First-principles data

DFT (r2SCAN) run on Si(111) surface capped with one H per outermost atom and then modified by adding HCl at an areal density of 0.9 nm⁻², recoil ejection of Cl from the surface, kick along the outward normal to the Cl atom, which has 1 Cl-Si bond to the surface and lies 0.15 Å below the highest atom, 1.15 nm² cell at 0 K (remark: this method missed its lab check on differences between elements' cohesive energies) finished: unrelaxed binding energy of Cl (cost of removal as a neutral atom, all atoms fixed) = 4.16 eV